Calculated properties

| compound | space group | system | functional | result |
|---|---|---|---|---|
| La3Sn | I4/mmm | - | AM05 | electronic DOS in a window of about ±0.2 eV centered on the Fermi energy 1.267 states/eV per atom; average band velocity magnitude at EF 3.713 10⁵ m/s |
| Sn5C3Ge2 | I-4m2 | - | HSE06 hybrid DFT | electronic DOS in a window of about ±0.2 eV centered on the Fermi energy 0.055 states/eV per atom |
| TaGe2 | P6222 | - | HSEsol | electronic DOS in a window of about ±0.2 eV centered on the Fermi energy 0.306 states/eV per atom |
| BaSrSnGe | Amm2 | - | DFT (PBEsol) | electronic DOS in a window of about ±0.2 eV centered on the Fermi energy 0.375 states/eV per atom; average band velocity magnitude at EF 3.989 10⁵ m/s; VRH shear modulus G 21.90 GPa; E_VRH 54.41 GPa; directionally averaged bare plasma frequency 2.374 eV; ρ × λ (directional average) 41.90 10⁻¹⁶ Ω m² |
| LaCuZn2 | R3m | on the lattice of LaPtZn2 | HSE12s | electronic DOS in a window of about ±0.2 eV centered on the Fermi energy 0.690 states/eV per atom; average band velocity magnitude at EF 3.911 10⁵ m/s |
| Fe5Al4Si | P4/mmm | - | vdW-DF-cx | electronic DOS in a window of about ±0.2 eV centered on the Fermi energy 1.014 states/eV per atom; degree of spin polarisation around EF -55.58 %; largest atomic spin magnetic moment 0.729 μ_B |
| AuCd-type MoPt | - | +3.6% [010]/[001] shear strain | DFT-LDA | electronic DOS in a window of about ±0.2 eV centered on the Fermi energy 0.725 states/eV per atom; average band velocity magnitude at EF 3.819 10⁵ m/s; ΔE vs. the undeformed cell 8.597 meV atom⁻¹; shear stress τ 5.189 GPa |
| Cd2PtAg | P4/mmm | - | HISS+SOC | electronic DOS in a window of about ±0.2 eV centered on the Fermi energy 0.251 states/eV per atom |
| WRh2Cu | Pmmm | - | HSE06 hybrid DFT | electronic DOS in a window of about ±0.2 eV centered on the Fermi energy 0.390 states/eV per atom; average band velocity magnitude at EF 7.583 10⁵ m/s; VRH shear modulus G 123.4 GPa; E_VRH 320.8 GPa; Voigt-Reuss-Hill Poisson ratio ν_VRH 0.299; polycrystalline longitudinal sound velocity 5.585 km/s |
| NbMo2Pt | P42/mmc | - | r2SCAN+D3(BJ)-ATM+SOC | electronic DOS in a window of about ±0.2 eV centered on the Fermi energy 1.081 states/eV per atom |
| Rh3Sb | I4/mmm | - | WC | electronic DOS in a window of about ±0.2 eV centered on the Fermi energy 1.430 states/eV per atom; average band velocity magnitude at EF 2.299 10⁵ m/s |
| HfIr3 | Pm-3m | at 2 GPa | HSE12 | electronic DOS in a window of about ±0.2 eV centered on the Fermi energy 0.416 states/eV per atom; average band velocity magnitude at EF 6.743 10⁵ m/s |
| Bi2Se2Te | I4/mmm | - | HSE06 hybrid DFT | electronic DOS in a window of about ±0.2 eV centered on the Fermi energy 0.270 states/eV per atom |
| SnGe | P63mc | uniaxial [0001] strain of +1% | SCAN | electronic DOS in a window of about ±0.2 eV centered on the Fermi energy 0.030 states/eV per atom; ΔE vs. the undeformed cell 0.988 meV atom⁻¹; σ_uniaxial (tensile > 0) 1.133 GPa |
| Cu2MnGeSe3Te | Cm | - | DFT (PBEsol) | electronic DOS in a window of about ±0.2 eV centered on the Fermi energy 0.235 states/eV per atom; degree of spin polarisation around EF 8.58 %; largest atomic spin magnetic moment 3.998 μ_B |
| SrZnInAl2 | Imm2 | using the SrZnInGa2 cell parameters | DFT (PBEsol) | electronic DOS in a window of about ±0.2 eV centered on the Fermi energy 0.286 states/eV per atom; directionally averaged bare plasma frequency 4.830 eV; ρ × λ (directional average) 18.41 10⁻¹⁶ Ω m² |